DFT results

According to r2SCAN, intragranular diffusion of B in bulk Ru (remark: this method missed its lab check) has a migration barrier of interstitial B of 1.75 eV.